Computed values

r2SCAN predicts that LaBa$_2$SbO$_6$ [R$\bar{3}$, no. 148] has a mass density of 6.49 g/cm³, a signed distance to the hull of all other phases (positive above) of -91 meV atom⁻¹ and an E$_{coh}$ of 5.62 eV per atom. r2SCAN gives Co$_2$KAsTe [I4mm, no. 107] a mass density of 5.46 g/cm³, a signed distance to the hull of all other phases (positive above) of 188 meV atom⁻¹, an E$_{coh}$ of 3.39 eV per atom and a Fermi-level density of states of 0.65 per eV per atom. r²SCAN+U predicts that FeK$_2$Cl$_5$ [P4/mmm, no. 123] has a mass density of 2.23 g/cm³ and a signed distance to the hull of all other phases (positive above) of 25 meV atom⁻¹. r2SCAN predicts that Sn$_3$Pt$_3$HfTh$_2$ [Imm2, no. 44] has a mass density of 11.90 g/cm³, a signed distance to the hull of all other phases (positive above) of 37 meV atom⁻¹ and an E$_{coh}$ of 6.12 eV per atom. r²SCAN+rVV10 gives NbSBr [R3m] a mass density of 5.08 g/cm³ and an E$_{coh}$ of 5.03 eV per atom. r²SCAN+U predicts that CrBe$_2$LiO$_4$ [R$\bar{3}$m, no. 166] has a mass density of 3.73 g/cm³ and a signed distance to the hull of all other phases (positive above) of 75 meV atom⁻¹. r²SCAN+rVV10 predicts that LiOH·2H$_2$O [P1, no. 1] has a mass density of 1.59 g/cm³, a signed distance to the hull of all other phases (positive above) of 29 meV atom⁻¹ and an E$_{coh}$ of 3.68 eV per atom. r2SCAN predicts that Cu$_3$KO$_4$ [P4/mmm, no. 123] has a mass density of 4.23 g/cm³, a signed distance to the hull of all other phases (positive above) of 36 meV atom⁻¹ and an E$_{coh}$ of 3.91 eV per atom. PBEsol gives Y2Ir3Si5 [Ibam] a mass density of 9.13 g/cm³ and a Fermi-level density of states of 0.37 per eV per atom. r²SCAN+U predicts that Re$_6$Mn$_5$Sr$_6$O$_{32}$ [R$\bar{3}$, no. 148] has a mass density of 5.82 g/cm³ and a signed distance to the hull of all other phases (positive above) of 41 meV atom⁻¹. PBE gives TlPbVS4 [I222] a mass density of 4.39 g/cm³, a signed distance to the hull of all other phases (positive above) of 25 meV atom⁻¹ and an E$_{coh}$ of 3.85 eV per atom. r²SCAN+U gives Na3FeO4 [C2/m] a mass density of 3.64 g/cm³ and a Fermi-level density of states of 0.26 per eV per atom. r2SCAN predicts that PdP2 [C2/c] has a mass density of 5.47 g/cm³, a signed distance to the hull of all other phases (positive above) of 47 meV atom⁻¹ and an E$_{coh}$ of 4.07 eV per atom. When PdP2 (monoclinic, C2/c) is measured, the density is 5.631 g/cm³ (single crystal, X-ray density, single-crystal X-ray diffraction). r2SCAN gives Gd3FeAl5 [P-3m1] a mass density of 6.11 g/cm³, a signed distance to the hull of all other phases (positive above) of 25 meV atom⁻¹, an E$_{coh}$ of 4.31 eV per atom and a Fermi-level density of states of 0.66 per eV per atom. PBE predicts that ReVNaO$_6$ [F$\bar{4}$3m, no. 216] has a mass density of 5.54 g/cm³, a signed distance to the hull of all other phases (positive above) of 104 meV atom⁻¹, an E$_{coh}$ of 5.61 eV per atom and a Fermi-level density of states of 0.18 per eV per atom. r²SCAN+rVV10 gives BiHgK [P4/nmm, no. 129] a mass density of 7.43 g/cm³, an E$_{coh}$ of 1.72 eV per atom and a Fermi-level density of states of 0.279 per eV per atom.